Computed values

With HSE06, we obtain for a Mn substitutional on Cd (MnCd) in hexagonal CdSe a nearest-neighbour Mn–Se distance, charge state 0 of 2.56 Å and a Mn displacement from the ideal lattice site, charge state 0 of 0.01 Å.